Simulation summary

| Formula | Case | Method | Remark | Result |
|---|---|---|---|---|
| *CH3CH2CH2CH3 → *CH3CH2CH2CH2 + *H over Rh(211) | - | optB88-vdW//rev-vdW-DF2 | not checked against measurements | ΔE_rxn (species adsorbed separately) -0.11 eV |
| the reaction Mo((CH3)3CN)2(N(CH3)2)2* → Mo(CH3C(CH2)(CH3)N)((CH3)3CN)(N(CH3)2)2* + H* on Si-terminated hexagonal MoSi2(10-11) | - | r²SCAN+rVV10//rev-vdW-DF2 | this method puts whole depositions too far uphill | ΔE_rxn (species adsorbed separately) -0.79 eV |
| (111) surface of silicon with every outermost atom terminated by a single hydrogen atom | etch step (*Si)3Si• + ClF3(g) → (*Si)3SiF + ClF2(g) (the dangling bond taking F from ClF3), lateral cell size: 1.15 nm² | RPBE//r²SCAN+rVV10 | not checked against measurements; other bonds change too | energy of the separated products relative to the separated reactants -3.58 eV; energy of the adsorbed products relative to the separated reactants -2.77 eV |
| dissociation of surface-bound cyclo[CH2CH2CH2CH2CH2CH] into cyclo[CH2CH2CH2CH2CHCH]* and H* on Mo3Si(110) terminated by Si | - | RPBE//rev-vdW-DF2 | not checked against measurements | ΔE_rxn (species adsorbed separately) 0.83 eV |
| CH2NH2(ads) → CH2(ads) + NH2(ads) on Ir(111) | - | RPBE//rev-vdW-DF2 | not checked against measurements | ΔE_rxn (species adsorbed separately) 0.38 eV |
| reaction MoCp2Cl* → MoCpCl* + (Cp)* on Mo(110) | - | RPBE//rev-vdW-DF2 | this method puts whole depositions too far uphill | ΔE_rxn (species adsorbed separately) -0.71 eV |
| hydroxylated (101) surface of α-cristobalite SiO2 with 4.9 single silanol groups nm⁻² | etch step (*CH2)(*O)2SiF + H(g) → (*O)2SiF• + *CH3 (H• breaking the Si-C back bond, from the C side; CH2 in place of one of the site's O neighbours), in-plane supercell area: 1.63 nm2 | ωB97M-V//r²SCAN+rVV10 with a CCSD(T) cluster correction | not checked against measurements; the product probably lies well above its usual form | reaction energy with the separated reactants as the zero of energy 0.22 eV |
| the reaction TiCpCl2* + Al(CH3)2Cl2* → Ti(CH3)CpCl2* + Al(CH3)Cl2* on Al-terminated Al3Ti(110) | - | optB88-vdW//rev-vdW-DF2 | this method puts whole depositions too far uphill | ΔE_rxn (species adsorbed separately) 0.44 eV |